First-principles data

rhombohedral Al6 As1 P5 [No. 146] | DFT-PBE | formation enthalpy -0.60 eV atom⁻¹
rhombohedral Co1 Mn1 Ni6 [No. 166] | MACE-MPA-0 (machine-learned potential) | formation enthalpy 0.05 eV atom⁻¹
monoclinic Be5 Hg1 Te6 [No. 8] | SCAN (remark: doubtful: it includes the strain energy of another functional's geometry) | formation enthalpy -0.37 eV atom⁻¹
hexagonal Br1 Mg2 Mo1 N2 [No. 187] | DFT-PBEsol | formation enthalpy -0.60 eV atom⁻¹
rhombohedral Ge3 Hf3 N8 [No. 146] | SevenNet-0 (machine-learned potential) | formation enthalpy -0.73 eV atom⁻¹
trigonal Ge1 O8 Si3 [No. 149], ordered P312 structure with 38% unlike-atom pairs | DFT (r2SCAN) | formation enthalpy -2.68 eV atom⁻¹
orthorhombic Cr1 K1 O3 Tl2 [No. 62] | PBE+U | formation enthalpy -1.32 eV atom⁻¹
monoclinic Ge1 Na6 O8 W1 [No. 3] | DFT-PBEsol | formation enthalpy -1.89 eV atom⁻¹